Calculated properties

Task: estimate the r2SCAN result for Sr<sub>4</sub>Ir<sub>3</sub>C<sub>5</sub> (C2/m, No. 12).
Answer: interband ε2 (3 eV) 6.6 and interband ε2 (5 eV) 4.2

Task: estimate the r2SCAN result for Sr<sub>11</sub>Au<sub>4</sub>In<sub>9</sub> (Cmmm, No. 65).
Answer: electrons per atom (filled shells, Au 5d) 9.8, band centre from the Fermi level (filled shells, Au 5d) -4.65 eV, electrons per atom (filled shells, In 5s) 1.5, band centre from the Fermi level (filled shells, In 5s) -5.10 eV, electrons per atom (filled shells, In 5p) 2.8 and band centre from the Fermi level (filled shells, In 5p) -1.36 eV

Q: What does r2SCAN give for Y2CuSb (Amm2)?
A: The electrons per atom (filled shells, Sb 5p) is 3.9 and the band centre from the Fermi level (filled shells, Sb 5p) is -3.23 eV.

Q: What does r2SCAN+U give for hexagonal RbNiF3 (P63/mmc)?
A: The gap slope with pressure is 37.0 meV/GPa, the theoretical gap slope with log volume is -2.53 eV, the theoretical least direct gap slope with log volume is -0.94 eV, the log moment slope with log volume is 0.04 and the hydrostatic bulk modulus is 68.4 GPa.

Q: What does r2SCAN give for Zr<sub>2</sub>NiIr (P2<sub>1</sub>/m, No. 11)?
A: The reflectance (450 nm) is 49 %, the reflectance (550 nm) is 56 %, the reflectance (633 nm) is 56 % and the reflectance (650 nm) is 57 %.

Q: What does r2SCAN give for LaVNiP2 (I-4m2)?
A: The reflectance (450 nm) is 46 %, the reflectance (550 nm) is 45 %, the reflectance (633 nm) is 50 % and the reflectance (650 nm) is 52 %.

Q: What does r2SCAN give for V<sub>2</sub>MnRu (Fm-3m, No. 225)?
A: The mean Bader charge (V) is 0.88 e, the mean Bader charge (Mn) is -0.21 e and the mean Bader charge (Ru) is -1.56 e.

Q: What does r2SCAN give for Ac<sub>2</sub>Cu<sub>2</sub>O<sub>5</sub> (C2/m, No. 12)?
A: The energy above hull is 32 meV/atom, the cohesive energy is 5.57 eV/atom, the density is 7.97 g/cm³ and the formation energy with spin-orbit coupling is -2.337 eV/atom.